Computed values

When a neutral Ga-on-P antisite (next to 3 Al and 1 Ga) in GaAlP2 (space group R3m) (28-atom cell) is calculated with LDA (remark: doubtful: the moment doesn't fit the electron count, so bands are partly filled on this k-mesh), the net spin moment of the cell is 1.536 μB and the largest spin moment on one atom is 0.419 μB. We ran r²SCAN on W2TeSSe2 (space group Pm) (remark: doubtful: it includes the strain energy of another functional's geometry) and found that its energy of mixing from WSSe and WTeSe in the Pm structure is 14.56 meV/atom.